Computed values

When a •C≡Si_3 centre near the polar-face 4H-SiC/SiO$_{2}$ interface (0.8 Å into the 4H-SiC from interface 2, the C face, (000-1), of 4H-SiC against SiO2, total charge -1, reaction: C-H + H in a bond of the channel → bare C + H2) is calculated with r2SCAN (remark: one path at one site in one model; the same calculation in HSE06 missed its lab check), the energy of the initial state relative to the neutral dangling bond alone, H2 in the gas and an electron at the conduction edge of 4H-SiC is -0.71 eV, the energy of the transition state relative to the neutral dangling bond alone, H2 in the gas and an electron at the conduction edge of 4H-SiC is 0.32 eV and the energy of the final state relative to the neutral dangling bond alone, H2 in the gas and an electron at the conduction edge of 4H-SiC is -0.54 eV.